DFT results

the reaction W(CH3C(CH2)(CH3)N)* → W* + CH3C(CH2)(CH3)N* on W(110) by optB88-vdW//rev-vdW-DF2 (remark: the same calculation in rev-vdW-DF2 missed its lab check; the saddle is mainly another motion than the bond's breaking) => activation energy from the adsorbed reactant 0.16 eV
step c-[CH₂CH₂CH₂CH₂CH₂CH₂CH₂CH₂](ad) → c-[CH₂CH₂CH₂CH₂CH₂CH₂CH₂CH](ad) + H(ad) on the Si-terminated (011) facet of PtSi (b < a < c) by rev-vdW-DF2 (remark: this method missed its lab check) => activation energy from the adsorbed reactant 1.19 eV, apparent activation energy relative to the gas-phase reactant 0.60 eV
elementary step SiCl(CH₃)₃* + * → SiCl(CH₃)₂* + CH₃* on Ru(0001) by RPBE//rev-vdW-DF2 (remark: only an estimate, as no saddle converged; further bonds break past the saddle; the reactant is unbound in this method, so this means little) => activation energy from the adsorbed reactant 1.48 eV
the reaction Nb(N(CH3)2)4* → Nb(N(CH3)2)3* + N(CH3)2* on Si-terminated NbSi2(10-12) by r2SCAN+rVV10//rev-vdW-DF2 (remark: the same calculation in rev-vdW-DF2 missed its lab check) => activation energy from the adsorbed reactant 0.35 eV